PBEsol+SOC predicts that MnPd [P4/mmm] (external pressure of 12 GPa) (remark: not the ground state; doubtful: the average over energy may be far from the value at the Fermi level itself, and can even change the other way) has a near-Fermi-level density of states (DOS, window half-width ≈ 0.2 eV) of 0.532 states/eV per atom.
r2SCAN meta-GGA predicts that AlBi5Y4 [I4/m] (with the lattice vectors of Y4AlSb5) has a near-Fermi-level density of states (DOS, window half-width ≈ 0.2 eV) of 0.307 states/eV per atom.
OFR2 predicts that Ba3Ga2Ge2 [Immm] (biaxial ε∥ = +2.4%, (001) plane) has a near-Fermi-level density of states (DOS, window half-width ≈ 0.2 eV) of 0.332 states/eV per atom.
r2SCAN meta-GGA predicts that Al3NbPt2 [P4/mmm] has a near-Fermi-level density of states (DOS, window half-width ≈ 0.2 eV) of 0.397 states/eV per atom, a G_Hill of 57.32 GPa, an E_Hill of 155.8 GPa, an elastic constant C11 of 239.0 GPa, an elastic constant C12 of 147.8 GPa and an elastic constant C13 of 163.4 GPa.
DFT (PBEsol) gives FeNi4Y [F-43m] a near-Fermi-level density of states (DOS, window half-width ≈ 0.2 eV) of 1.168 states/eV per atom, a spin polarization near the Fermi level of -73.50 % and a maximum local spin moment of 3.004 Bohr magnetons.
HSE06 hybrid DFT gives La2Cu2AlGa5 [Amm2] a near-Fermi-level density of states (DOS, window half-width ≈ 0.2 eV) of 0.283 states/eV per atom.
DFT-LDA gives Ni2Si2Ta [I4/mmm] a near-Fermi-level density of states (DOS, window half-width ≈ 0.2 eV) of 0.475 states/eV per atom.
DFT (PBEsol) gives aluminum diboride [P6/mmm] ([11-20]–[1-100] shear strain: +1.2%) a near-Fermi-level density of states (DOS, window half-width ≈ 0.2 eV) of 0.124 states/eV per atom, a strain energy per atom of 0.954 meV atom⁻¹ and a shear stress τ of 2.937 GPa.
GAM predicts that In3MgSr2 [Cm] has a near-Fermi-level density of states (DOS, window half-width ≈ 0.2 eV) of 0.544 states/eV per atom.
r2SCAN meta-GGA predicts that In3Ir4Zn3 [P2/m] (with the lattice vectors of Ir4In3Pb3) has a near-Fermi-level density of states (DOS, window half-width ≈ 0.2 eV) of 0.472 states/eV per atom.
optB88-vdW predicts that Mg4ZnGa [P4/mmm] (+1.5% uniaxial strain along [100]) has a near-Fermi-level density of states (DOS, window half-width ≈ 0.2 eV) of 0.371 states/eV per atom.
MS-B86bl predicts that AgAl4Mn3 [Pmmm] has a near-Fermi-level density of states (DOS, window half-width ≈ 0.2 eV) of 0.603 states/eV per atom, a spin polarization near the Fermi level of -48.81 % and a maximum local spin moment of 2.803 Bohr magnetons.
HSE06 hybrid DFT predicts that In2B2As3Sb [Fmm2] (at 0.5 GPa) has a near-Fermi-level density of states (DOS, window half-width ≈ 0.2 eV) of 0.010 states/eV per atom.
Experimentally, VC (Fm-3m) has a shear modulus of 157 GPa (298 K) and a Young's modulus of 422 GPa. r2SCAN meta-GGA gives WC-type vanadium carbide a near-Fermi-level density of states (DOS, window half-width ≈ 0.2 eV) of 0.351 states/eV per atom, a mean carrier speed at the Fermi energy of 3.736 10⁵ m/s, a spin polarization near the Fermi level of 9.24 %, a G_Hill of 161.1 GPa, an E_Hill of 407.3 GPa and an elastic constant C11 of 496.3 GPa.
DFT (PBEsol) predicts that LaNaO6Pb2 [P4/mmm] has a near-Fermi-level density of states (DOS, window half-width ≈ 0.2 eV) of 0.186 states/eV per atom.
OFR2 predicts that GeIr8 [I4/mmm] has a near-Fermi-level density of states (DOS, window half-width ≈ 0.2 eV) of 1.172 states/eV per atom.
DFT-LDA predicts that NbRu8 [I4/mmm] has a near-Fermi-level density of states (DOS, window half-width ≈ 0.2 eV) of 1.131 states/eV per atom.
DFT (PBEsol) predicts that FeGeRh2 [Fm-3m] (with the lattice vectors of FeCo2Ge) (remark: doubtful) has a near-Fermi-level density of states (DOS, window half-width ≈ 0.2 eV) of 1.191 states/eV per atom.
WC gives AgCd2Pd5 [I4/mmm] a near-Fermi-level density of states (DOS, window half-width ≈ 0.2 eV) of 0.634 states/eV per atom.
r2SCAN meta-GGA predicts that B4N2PSb [Cm] has a near-Fermi-level density of states (DOS, window half-width ≈ 0.2 eV) of 0.132 states/eV per atom.
r²SCAN+rVV10 gives Se5TeTi2Zr [P3m1] (biaxial ε∥ = -1.5%, (0001) plane) a near-Fermi-level density of states (DOS, window half-width ≈ 0.2 eV) of 0.221 states/eV per atom, a strain energy per atom of 4.980 meV atom⁻¹ and a direction-averaged in-plane stress σip (positive for tension) of -1.976 GPa.
r²SCAN+SOC gives PtSe2 [Pnnm] a near-Fermi-level density of states (DOS, window half-width ≈ 0.2 eV) of 0.461 states/eV per atom.
HSE12s gives chromium monoboride [Cmcm] ([001]–[010] shear strain: +3%) a near-Fermi-level density of states (DOS, window half-width ≈ 0.2 eV) of 0.422 states/eV per atom, a mean carrier speed at the Fermi energy of 4.930 10⁵ m/s, a strain energy per atom of 5.329 meV atom⁻¹ and a shear stress τ of 7.211 GPa.
DFT (PBEsol) gives Co3Pt5 [Pmm2] (on the lattice of Co3Ni5) a near-Fermi-level density of states (DOS, window half-width ≈ 0.2 eV) of 1.041 states/eV per atom, a spin polarization near the Fermi level of -9.10 % and a maximum local spin moment of 1.615 Bohr magnetons.